First-principles data

crystal	symmetry	system	method	result
B2 Bi1 Lu1 O6	P312	-	r2SCAN	total magnetic moment per atom 0.0 μB per atom
chalcopyrite cadmium silicon phosphide	-	-	a fit to the RPA's screening (on r2SCAN's bands)	screening parameter μ 1.24 Å⁻¹
PN3S2Cl4	P21/m	-	r2SCAN+D4	total magnetic moment per atom 0.0 μB per atom
Mg1 Ni11	P-3m1	transition: Curie	PBE force theorem	θ<sub>CW</sub> (magnetic force theorem) 332 K; force-theorem magnon bandwidth 430 meV; force-theorem spin wave stiffness coefficient 710 meV Å²
Al1 Mn1 Si1	Fdd2	-	PBE	calculated smallest direct band-gap energy E<sub>g</sub>,dir 0.74 eV
F6 Ni1 Ru1	R-3	-	PBE	total magnetic moment per atom 0.0 μB per atom
Au1 S2 V1	R3m	-	r2SCAN	modulus of rigidity 36 GPa; Young's modulus 93 GPa
ordered Na<sub>2.5</sub>Li<sub>0.5</sub>Sb<sub>0.5</sub>P<sub>0.5</sub>	P-6m2	-	DD-RSH-CAM with spin-orbit coupling	offset of the lowest direct gap above the band gap calculated with DD-RSH-CAM 0.00 eV